| formula | case | theory | remark | result |
|---|---|---|---|---|
| 4H-carborundum | complex of a Cl dopant on a C site and a Ti dopant on a Si site, 4H polytype, charge +1, spin 1, on the quasi-cubic site of C and the quasi-cubic site of Si, about Cs symmetry, nucleus: Si with 4 C at 1.89 to 1.90 Å and 1 Si at 2.62 Å, 5.75 Å from the atom with the most spin, mean of 2 alike | DD-PBE0 on HSE06 geometries | the ground state is unsure | spin density integrated over the atom's Voronoi cell 0.062 electrons |
| baddeleyite-type hafnium(IV) oxide | complex of a W dopant on a Hf site and a native O interstitial, charge -1, spin 1/2, about C1 symmetry, nucleus: Hf with 7 O at 2.03 to 2.32 Å, 3.4 Å from the atom with the most spin, mean of 2 alike | HSE | - | spin density integrated over the atom's Voronoi cell 0.002 electrons; atomic d spin population ρ_d (PAW sphere) 0.001 electrons |